First-principles data

Crystal	Symmetry	System	Functional	Remark	ΔE_sub [eV]
CaTi2O4-type Al2MgO4	-	As_Al center, 1 in 20	rev-vdW-DF2	doubtful: it includes the strain energy of another functional's geometry	6.87
Zn2CuPt9	#123	Li_Zn center, 1 in 8	PET-MAD-S 1.6 (machine-learned potential)	-	-0.26
Sn2GeS2Se4	#12	Bi_Sn center, 1 in 6	r²SCAN+D3(BJ)	-	1.28
Cu3Ir4O12	#204	Mn_Cu center, 1 in 6	r2SCAN	doubtful	-3.46
SbBO3	-	Ti substituting for Sb in a sheet, 1 in 6	r²SCAN+D3(BJ)	-	-3.06
AlPd2ScSr	#119	Ga_Al center, 1 in 5	r²SCAN+SOC	doubtful: it includes the strain energy of another functional's geometry	-0.04
NaCl-type SnSe	-	Ru_Sn center, 1 in 16	LDA	doubtful: it includes the strain energy of another functional's geometry	2.65
PtNi2CuAl4	P4mm	Ge substituting for Al (next to 6 Al and 8 Ni), 1 in 16	PBEsol	-	0.96
Au6MgGe	#123	As_Ge center, 1 in 4	r²SCAN+SOC	-	0.02
AlBiO3	#99	Sb_Bi center, 1 in 8	LDA	doubtful: it includes the strain energy of another functional's geometry	0.31
Sn2Sr3O7	#63	Au_Sn center, 1 in 4	r²SCAN-L	doubtful: it includes the strain energy of another functional's geometry	6.18
In5CoLa	#123	Zr_La center, 1 in 4	OFR2	doubtful: it includes the strain energy of another functional's geometry	1.19